When a P-for-Si substitution in FeSi-type RuSi is calculated with r2SCAN, the phosphorus Bader net charge at a total defect charge of +1 is -0.16 e.
When an O atom (bonded to 1 In, 1 Ga and 1 Zn at 1.87 to 2.10 Å) in low-density amorphous InGaZnO4 (4.75 g/cm³) (pristine structure from quench run 7) is calculated with HSE06 on r²SCAN geometries (remark: such values missed their lab check; a learned potential made the glass), the nuclear quadrupole coupling constant C_Q of ¹⁷O is 5.12 MHz.
We ran optB88-vdW//r²SCAN+rVV10 on the reaction MoCl5 → MoCl4* + Cl* at a full inhibitor layer of 1-octanethiol (bound by OctSH + OH* → C8H17S* + H2O; 4.5 per nm²), less one molecule per cell, on amorphous Al2O3 with 7.2 OH per nm² (1.11 nm² cell) (remark: not checked against measurements; a product has no bond to the surface, and might desorb; a surface atom is drawn up, over an unknown barrier; one patch of a glass that a learned potential made; the slab has a lower form) and found that its ΔEr for forming the adsorbed products from the non-interacting reactants is -0.55 eV.
When GaMe3 adsorbed on fluorinated monoclinic HfO2(-111), with 18.3 F per nm² (coverage 0.76 per nm², intact) is calculated with HSE06-D3//r²SCAN+rVV10 (remark: not checked against measurements; the surface is metastable, as it has a lower form), the binding energy to the surface (negative if bound) is -0.67 eV.
We ran r²SCAN+rVV10 on the reaction C2H3O2* + H* → AcOH at a full inhibitor layer of acetic acid (bound by AcOH + OH* → C2H3O2* + H2O; 0.7 per nm²) on methylated amorphous SiO2 with 2.8 × 10¹⁴ Si-CH3/cm² and 1.4 × 10¹⁴ OH/cm² (SiOCH model) (1.45 nm² supercell) (remark: this method missed its lab check on layers' densities and losses; a lower path may exist; one patch of a glass that a learned potential made; the products lie above the transition state; the saddle may be that of another motion; the slab may have a lower form) and found that its kinetic barrier is 0.88 eV.
We ran PBE0-D3(BJ)//ωB97X-D3(BJ) on the gas-phase dissociative ionization e⁻ + MoOI2 → MoOI + I⁺ + 2 e⁻ (remark: not checked against measurements; includes a large, rough spin-orbit shift) and found that its minimum energy thermochemically required for the reaction at 0 K is 13.51 eV.
When Ru(EtCp)(dmpd) adsorbed on Ru(0001) precovered with 3.8 NH per nm² (1.59 nm² cell, dmpd: 2,4-dimethylpentadienyl) is calculated with r²SCAN+rVV10//rev-vdW-DF2 (remark: the same calculation in rev-vdW-DF2 missed its lab check on clean surfaces), the ΔE_ads (negative for stable adsorption) is -1.23 eV and the adsorption energy penalty vs. the clean surface (positive = weaker binding) is 0.71 eV.
We ran r²SCAN+rVV10 on an antiparallel bilayer of GaSe-type AlS on H-MoTe2 sliding from AbA BaaB to AbA CbbC stacking (stacking listed bottom to top, anions in uppercase, layers strained to a common in-plane lattice constant) (remark: not checked against measurements) and found that its sliding barrier (out of AbA BaaB stacking) is 19.20 meV per unit cell, its sliding barrier per area (out of AbA BaaB stacking) is 1.762 meV/Å², its sliding barrier (out of AbA CbbC stacking) is 5.70 meV per unit cell and its peak interlayer shear stress (out of AbA BaaB stacking) is 365 MPa.
We ran transition-state theory on ωB97M-V//r²SCAN+rVV10 on H2O adsorbed on a full inhibitor layer of hexafluoroacetylacetone (enol) (bound by Hhfac + NH2* → C5HO2F6* + NH3; 1.7 per nm²) on NH2/NH-terminated amorphous Si3N4 (4.3 NH2/nm², 4.3 NH/nm²) (supercell area 1.16 nm², p_gas = 10 Pa) (remark: r2SCAN+rVV10 missed its lab check on layers' densities and losses; one patch of a glass that a learned potential made; the slab has a lower form) and found that its log10 θeq of the intact molecule at 250 °C, neglecting reactions is -8.4.
We ran RPBE//rev-vdW-DF2 on the reaction Rh(MeCp)(chd)* + O* → Rh(cyclo[CH2CHCHCHCHCH])(MeCp)* + OH* on Rh(111) (chd: 1,3-cyclohexadiene) and found that its activation barrier from reactants adsorbed at infinite separation is 1.22 eV.
When an O atom (neighbours Zn at 1.90 Å (which has 4 O), Zn at 1.91 Å (4 O), In at 2.00 Å (4 O); 3.73 Å from the defect) at an O vacancy (charge +2; the missing O was bonded to 1 Ga and 2 Zn; nearest metals Ga at 1.8 Å, Zn at 2.6 Å, Zn at 3.0 Å, Zn at 3.3 Å and Zn at 3.5 Å) in amorphous In-Ga-Zn oxide (In:Ga:Zn = 1:3:6) (1 eV broadening, energy scale calibrated to ZnO's measured peak) is calculated with r²SCAN with half a core hole (remark: not checked against measurements; a learned potential made the glass; includes a lasting rearrangement of the glass), the O K-edge XANES peak height (absolute cross section, peak 1 of 3) is 1.28 Mb, the maximum cross-section σ_max of O K-edge absorption peak 2 of 3 is 0.52 Mb and the peak absorption cross section σ_peak at the oxygen K edge (3rd peak out of 3) is 0.43 Mb.
We ran r2SCAN on a missing Zr atom in Zr2Si in I4/mcm (remark: not checked against measurements; uses lower magnetic states in which it wasn't relaxed) and found that its migration volume along c is 2.2 Å3, its attempt frequency ν* along the c axis (Vineyard) is 12 THz and its magnitude of the imaginary frequency at the saddle point along c is 3.3 THz.
When the surface reaction CH3C(CH2)CH3(ads) + O(ads) → CH3C(CH2)CH2(ads) + OH(ads) on Mo(110) is calculated with r²SCAN+rVV10//rev-vdW-DF2 (remark: not checked against measurements), the reaction energy at infinite separation of the adsorbed species is 0.15 eV.
When a parallel bilayer of BN midway between Ab Bc and Ab Ca stacking (at +1% biaxial strain, sites lettered from the bottom, anions in capitals) is calculated with HSE06-D3(BJ) on r²SCAN+rVV10 geometries (remark: not checked against measurements; sensitive to the layer spacing, which this method didn't relax), the energy relative to Ab Bc stacking is 3.75 meV per unit cell.
When tetragonal (P42/nmc) ZrO2 with Ga on 6.25% of the cation sites and compensating vacancies on 1.56% of the O sites (clamped to the polar phase's (111) plane at 0% biaxial strain, in its own lowest orientation, one quasi-random Zr30Ga2O63 cell) is calculated with r2SCAN (remark: not checked against measurements), the short lattice constant of the pseudocubic cell is 5.082 angstrom, the pseudocubic lattice parameter bpc, with apc ≤ bpc ≤ cpc is 5.089 angstrom and the max(apc, bpc, cpc) is 5.231 angstrom.
When As substituting for one Cu atom at a depth of 4.1 Å in Cu(111) is calculated with r²SCAN+rVV10 on rescaled rev-vdW-DF2 geometries (remark: the same calculation in rev-vdW-DF2 missed its lab check on pure metals), the E_subst for As replacing Cu, with μ(As) = E(AsH3, gas) − (3/2)E(H2, gas) and μ(Cu) = E(solid Cu) per atom is -0.36 eV.
We ran PBEsol ΔSCF on r²SCAN geometries on a missing O atom in rhombohedral AlLaO3 (charge +2, atom: O with 2 Al at 1.77 to 1.89 Å and 4 La at 2.58 to 2.87 Å, 3.8 Å from the defect) (remark: such values missed their lab check) and found that its O 1s XPS chemical shift relative to the defect-free host is 0.62 eV.
We ran transition-state theory on rev-vdW-DF2//r²SCAN+rVV10 on (cyclopentadienyl)tris(dimethylamido)hafnium adsorbed on a full inhibitor layer of CF3COOH (bound by CF3COOH → C2OF3* + O* + ½ H2; 3.4 per nm²), less one molecule per cell, on bare W(110) (1.48 nm² cell) (remark: not checked against measurements; with estimated vibrations) and found that its Arrhenius E_des for intact molecular desorption at 250 °C is 1.30 eV, its log10 of the first-order rate constant for molecular desorption in s⁻¹ at 150 °C is 8.5 and its log10 of the first-order rate constant for molecular desorption in s⁻¹ at 250 °C is 11.5.
When C in an interstitial position in monoclinic ZrO2 in P21/c (charge +1, spin 1/2, about C1 symmetry, nucleus: O with 1 C at 1.40 Å and 3 Zr at 2.18 to 2.35 Å, 1.4 Å from the atom with the most spin) is calculated with r²SCAN on HSE06 geometries (remark: this charge is never the stable one; in a test radical the isotropic part was over 25% off the all-electron value), the ¹⁷O hyperfine coupling (Axx + Ayy + Azz)/3 is -21.7 MHz and the ¹⁷O anisotropic hfi parameter (A∥ − a)/2 is -13.8 MHz.
When InRuSc2 in P4/mmm (r2SCAN-relaxed structure) is calculated with HSE06 + Boltzmann transport with a constant relaxation time (remark: the same calculation in r2SCAN missed its lab check on Hall coefficients for a constant mean free path), the weak-field ordinary Hall coefficient at 295 K with the magnetic field along the a axis is 2.49 ×10⁻¹⁰ m³/C, the 295 K low-field ordinary Hall coefficient (B along c, electrons negative, holes positive) is 6.20 ×10⁻¹⁰ m³/C and the ordinary ⟨RH⟩ (295 K, B → 0, orientation average) is 3.72 ×10⁻¹⁰ m³/C.
When the reaction SiHCl3(g) → SiHCl2* + Cl* (dissociative adsorption) at two bonded surface atoms (bare Si and bare Si) on otherwise H-covered Si(110) (1.25 nm² cell) is calculated with transition-state theory on HSE06-D3(BJ)//r²SCAN+rVV10 with a CCSD(T) cluster correction (remark: r2SCAN+rVV10 missed its lab check on barriers), the log10 of the gas-surface reaction rate in s⁻¹ per free site at a reactant gas pressure of 1 Torr and 400 °C is 1.4, the log10 of the gas-surface reaction rate in s⁻¹ per free site at a reactant gas pressure of 1 Torr and 600 °C is 1.4, the log10 of the gas-surface reaction rate in s⁻¹ per free site at a reactant gas pressure of 1 Torr and 800 °C is 1.4, the log10 of the gas-surface reaction rate in s⁻¹ per free site at a reactant gas pressure of 1 Torr and 1000 °C is 1.4, the log10 of the rate coefficient in s⁻¹ for crossing the barrier out of the adsorbed state at 400 °C is 9.6 and the log10 of the rate coefficient in s⁻¹ for crossing the barrier out of the adsorbed state at 600 °C is 10.1.
We ran RPBE on rescaled r²SCAN geometries on F in an interstitial position in Ir in Fm-3m (P_HF = P_H2 = 1 bar, solid solution only, compounds not considered) (remark: not checked against measurements) and found that its base-10 logarithm of the solid solubility of fluorine at 100 °C in atoms per matrix atom is -101.5, its base-10 logarithm of the solid solubility of fluorine at 400 °C in atoms per matrix atom is -58.4 and its base-10 logarithm of the solid solubility of fluorine at 800 °C in atoms per matrix atom is -38.4.
When a vacancy on the Ga sublattice of GaAs (defect charge -3, concentration 1e20 cm⁻³, carrier-phonon scattering not included) is calculated with HSE06 (partly with r²SCAN force constants) + T-matrix and Boltzmann transport (remark: the same calculation in r2SCAN missed its lab check on dopants that give free carriers; the defect's scattering is probably a little low; the change in the bonds probably reaches beyond the atoms calculated; from a small supercell, whose images affect the defect strongly; a lower structure may have been missed; this charge state may not be the stable one), the κ_lat at room temperature with boundary scattering (L = 20 nm) is 4.83 W/m·K, the κ_lat at room temperature with boundary scattering (L = 100 nm) is 8.19 W/m·K and the κ_lat at room temperature with boundary scattering (L = 1000 nm) is 13.0 W/m·K.
We ran optB86b-vdW on r²SCAN geometries on Mo diffusing interstitially in Ta2N in P-31m (remark: not checked against measurements; a lower, disordered structure isn't counted) and found that its Em in the (001) plane is 0.79 eV, its migration barrier in all three dimensions is 0.99 eV and its formation energy of the highest transition state for Mo migration, referenced to bulk Mo is 8.86 eV.